## non-crystalline In-Ga oxide of metal composition In:Ga = 2:1, O atom (bonded to 3 In and 1 Ga; 3.17 Å from the defect) at an O vacancy (charge 0; the missing O was bonded to 2 In and 1 Ga; nearest metals Ga at 1.5 Å, In at 1.9 Å, In at 2.4 Å, In at 3.2 Å and Ga at 3.3 Å)
HSE06 on r²SCAN geometries results
remark: such values missed their lab check; a learned potential made the glass
¹⁷O NMR quadrupolar coupling parameter C_Q: 1.71 MHz

## MoBr4 + HCl → MoBr3Cl + HBr (gas-phase protonolysis)
r²SCAN-D4//ωB97X-D3(BJ) results
remark: the same calculation in ωB97M-V missed its lab check on transition metals' reaction enthalpies
ΔH of reaction at 298 K: 6.1 kJ mol⁻¹

## non-crystalline Ga-Zn oxide of metal composition Ga:Zn = 1:1, Zn atom (bonded to 4 O; 2.80 Å from the defect) at interstitial H (charge +1; as a hydroxyl; nearest metals Ga at 2.4 Å, Zn at 2.7 Å, Ga at 2.8 Å, Zn at 2.8 Å and Ga at 3.4 Å)
r2SCAN results
remark: not checked against measurements; a learned potential made the glass; without the cell's charged background, about 0.2 eV higher per unit of positive charge; with the core hole its sign may differ
initial-state Zn 1s core-level binding energy shift relative to the Zn average in the defect-free film: 0.08 eV
initial-state ΔBE(Zn 1s) vs. the same atom without the defect: -0.04 eV

## quartz (silicon dioxide) (P3221), Hg substitutional on Si, charge +1, spin 3/2, about C1 symmetry, nucleus: O with 1 Si at 1.67 Å, with the most spin, mean of 2 alike
PBEsol on HSE06 geometries results
remark: a lower, rearranged state exists; the ground state is unsure
¹⁷O A_iso: -9.42 MHz
electron–nuclear dipolar coupling constant T for ¹⁷O (A∥ = A_iso + 2T): -26.1 MHz
¹⁷O NQCC: -8.22 MHz
Voronoi atomic spin population ρ: 0.806 electrons

## β-silicon carbide, Pt substitutional on Si, 3C polytype, charge +1, spin 1/2, about C1 symmetry, nucleus: C with 3 Si at 1.86 to 1.89 Å and 1 Pt at 2.03 Å, 2.03 Å from the atom with the most spin
r²SCAN on HSE06 geometries results
Voronoi atomic spin population ρ: 0.219 electrons

## cubic ordered Ga0.75Al0.25P (P-43m), Cd substitutional on Ga, ordered alloy
HSE06 results
nearest-neighbour Cd–P distance, charge state 0: 2.48 Å
Δr(Cd) from the lattice site, q = 0: 0.05 Å
nearest-neighbour Cd–P distance, charge state -1: 2.50 Å
Δr(Cd) from the lattice site, q = -1: 0.00 Å

## gas-phase dissociative electron attachment e⁻ + Co(CO)2(NO)(PMe3) → Co(CO)2(NO)⁻ + PMe3
r²SCAN-D4//ωB97X-D3(BJ) results
remark: not checked against measurements
thermodynamic threshold (T = 0 K): 0.16 eV

## the first intermediate in the aqueous cleavage of the Si-O bond of Si(OSiH3)3-OSiH3 (a cluster model of SiO2) by H2F3⁻, 3 further explicit waters, etchant at 1 mol/L, associative path; at this point: adduct
B3LYP-D4/C-PCM results
interatomic distance r(Si-O) for the bond to the departing group: 1.747 Å
Si–F distance to the incoming group: 1.778 Å
angle between the newly formed bond and the leaving-group bond: 180 deg

## rhombohedral lanthanum aluminum oxide (R-3c), Co substitutional on Al, charge 0, atom: Al with 6 O at 1.89 to 1.91 Å, 3.8 Å from the defect
HSE06 ΔSCF on r²SCAN geometries results
remark: such values missed their lab check, which had only other elements
ΔBE(Al 2p) vs. defect-free bulk: 0.03 eV

## reaction in water in which HF, acting with H3PO4, cleaves the Si–N bond of a Si(CH3)3-NHSiH3 cluster used to model SiCN, explicit solvation by 3 extra waters, 1 molar etchant in preassociated form, direct channel, not via an adduct
r²SCAN-D4/SMD//B3LYP-D4 results
remark: this method missed its lab check; the change with temperature is unreliable; a lower path may exist; ωB97M-V's Si-N barriers are far below those from measured etch rates
log₁₀(k_TST/s⁻¹) per bond (80 °C, [preassociated etchant] = 1 M): 6.4
log₁₀(k_TST/s⁻¹) per bond (160 °C, [preassociated etchant] = 1 M): 5.8

## a-In–Ga–Zn–O with cation ratio In:Ga:Zn = 4:1:1, In atom (bonded to 5 O at 2.05 to 2.23 Å), melt-quench model no. 7, without defects
r²SCAN with semicore states results
remark: such values missed their lab check, which had only other elements; a learned potential made the glass
indium-115 quadrupolar coupling C_Q: 325 MHz

## Mo substituting for Ru at the Σ3 (111)[1-10] symmetric tilt grain boundary in CsCl-type RuAl, most stable site, one solute atom per 0.62 nm²
r2SCAN results
closest Mo-Ru separation at the solute atom: 2.35 Å
closest Mo-Al separation at the solute atom: 2.60 Å
QTAIM charge of the Mo solute: 0.07 e
Hirshfeld spin moment of the Mo solute: 0.00 Bohr magnetons
Voronoi volume VV of solute Mo: 14.0 Å^3